With r2SCAN+rVV10, we obtain for a freestanding HfO$_2$ membrane with (011) faces and 8 cation layers, derived from the polar oIII polymorph (Pca2_1) (polar axis along c, 3 H$_2$O adsorbed on each surface per 37 Å² cell) (remark: not checked against measurements) a change from the bulk in the spacing between cation layers 1 and 2 (counted from the polarization's positive face) of -7.9 %, a change from the bulk in the spacing between cation layers 2 and 3 (counted from the polarization's positive face) of 3.2 %, a change from the bulk in the spacing between cation layers 3 and 4 (counted from the polarization's positive face) of 0.7 %, a change from the bulk in the spacing between cation layers 4 and 5 (counted from the polarization's positive face) of 0.9 %, a change from the bulk in the spacing between cation layers 5 and 6 (counted from the polarization's positive face) of 0.8 % and a change from the bulk in the spacing between cation layers 6 and 7 (counted from the polarization's positive face) of -1.1 %. With r2SCAN+rVV10, we obtain for a free-standing (112) film of 8 cation layers cut from tetragonal (P42/nmc) ZrO2 (indexed on a 3.6 × 3.6 × 5.2 Å cell, with 3 × (O added as a peroxide) on each face per 37 Å² cell) (remark: not checked against measurements) a change from the bulk in the spacing between cation layers 1 and 2 (counted from the surface, mean of both faces) of -2.9 %, a change from the bulk in the spacing between cation layers 2 and 3 (counted from the surface, mean of both faces) of 0.3 %, a change from the bulk in the spacing between cation layers 3 and 4 (counted from the surface, mean of both faces) of 3.2 % and a change from the bulk in the spacing between cation layers 4 and 5 (counted from the surface, mean of both faces) of -3.5 %.